Calculated properties

According to RPBE-D3//r2SCAN+rVV10, MeCHO adsorbed on amorphous HfO2 with 6.7 OH per nm² (molecular adsorption, coverage 0.84 nm⁻²) (remark: not checked against measurements; one small patch, and a learned potential made the glass; a bond of the surface opens) has a ΔE$_{ads}$ (negative means binding) of -0.79 eV.
According to rev-vdW-DF2//r2SCAN+rVV10, adsorbed Mo(CO)6 on a bare monoclinic ZrO2 (-111) surface (associative (non-dissociative) adsorption at 0.75 nm⁻²) (remark: not checked against measurements) has a ΔE$_{ads}$ (negative means binding) of -0.99 eV.
At the RPBE-D3//r2SCAN+rVV10 level, CO$_{2}$ on bare beta-Ga$_{2}$O$_{3}$(010) (molecular adsorption, coverage 0.73 nm⁻²) (remark: the surface is metastable, as it has a lower form) shows a ΔE$_{ads}$ (negative means binding) of -0.83 eV.
At the RPBE-D3//r2SCAN+rVV10 level, ClF$_{3}$ on α-cristobalite SiO$_{2}$(101) with 4.9 single silanols per nm² (molecular adsorption, coverage 0.61 nm⁻²) (remark: the same calculation in r2SCAN+rVV10 missed its lab check; at best metastable, as a reacted form is lower in r2SCAN+rVV10) shows a ΔE$_{ads}$ (negative means binding) of -0.47 eV.
At the rev-vdW-DF2//r2SCAN+rVV10 level, atomic O adsorbed on chlorinated rutile TiO2(110), with 2.6 terminal Cl and 2.6 bridging Cl per nm² (0.87 adsorbates per nm²) (remark: not checked against measurements; depends on the slab's thickness; a bond of the surface opens) shows a ΔE$_{ads}$ (negative means binding) of -3.46 eV and an adsorption energy using one-half the total energy of free O$_{2}$ as the zero of -0.37 eV.
According to rev-vdW-DF2, AlCpCl2 adsorbed on Al/Ni-terminated NiAl(110) (remark: this method missed its lab check) has a binding energy to the surface (negative if bound) of -1.67 eV and a formation energy relative to Al(s), CH$_{4}$(g), HCl(g) and H$_{2}$(g) of 1.99 eV.
According to optB88-vdW//rev-vdW-DF2, SiI2 adsorbed on Co/Si-terminated CoSi2(110) (remark: the same calculation in rev-vdW-DF2 missed its lab check; an adsorbate has partly split) has a binding energy to the surface (negative if bound) of -2.58 eV and a formation energy E$_{f}$ with respect to gaseous HI, SiH$_{4}$ and H$_{2}$ of -2.70 eV.
According to optB88-vdW//rev-vdW-DF2, Mo(110) with adsorbed CH$_{3}$ (remark: the same calculation in rev-vdW-DF2 missed its lab check) has a binding energy to the surface (negative if bound) of -2.58 eV and a reaction energy of formation from gaseous CH$_{4}$ and gaseous H$_{2}$ of -0.16 eV.